[Stillinger-Weber (force field)] Cd2HgSTe2 [#44]: shear modulus (Hill average) = 21.04 GPa, Young's modulus (Hill average) = 55.09 GPa, Poisson's ratio (Hill average) = 0.309, longitudinal speed of sound in a polycrystal = 3.442 km/s, transverse speed of sound in a polycrystal = 1.810 km/s, elastic Debye temperature = 192.4 K
[PET-OMat-S (machine-learned potential)] Al5PN2Sb2 [#44]: shear modulus (Hill average) = 30.58 GPa, Young's modulus (Hill average) = 81.95 GPa, Poisson's ratio (Hill average) = 0.340, longitudinal speed of sound in a polycrystal = 5.677 km/s, transverse speed of sound in a polycrystal = 2.795 km/s, elastic Debye temperature = 352.9 K
[HISS] YScCSe [#187]: shear modulus (Hill average) = 80.66 GPa, Young's modulus (Hill average) = 197.2 GPa, elastic constant C11 = 221.2 GPa, elastic constant C12 = 73.86 GPa, elastic constant C13 = 55.98 GPa, elastic constant C33 = 250.4 GPa
[EAM (force field)] AgNi5 [#47]: shear modulus (Hill average) = 50.24 GPa, Young's modulus (Hill average) = 133.5 GPa, Poisson's ratio (Hill average) = 0.329, longitudinal speed of sound in a polycrystal = 4.667 km/s, transverse speed of sound in a polycrystal = 2.357 km/s, elastic Debye temperature = 341.0 K